Calculated properties

adsorbate-free Al(111), C atom (in C4H10AlO; bonded to 3 H and Al) of the adsorbed product of the step AlMe2(OiPr) → AlMe(OiPr)* + Me*, coverage 0.91 per nm²
functional: r²SCAN on r²SCAN+rVV10 geometries
remark: the product may have lower forms
ground-state Bader charge of C: -0.73 e

the aqueous reaction Si(OH)3(SiH2CH3) + HF → SiH3(CH3) + SiF(OH)3, undissociated molecules at 1 mol/L in pure water, no explicit solvent
functional: DLPNO-CCSD(T)/CBS//B3LYP-D4 plus ωB97M-V/SMD solvation
remark: checked against only a few measurements; the continuum hydrates HF too weakly
Gibbs free energy of reaction at 25 °C: -164.8 kJ mol⁻¹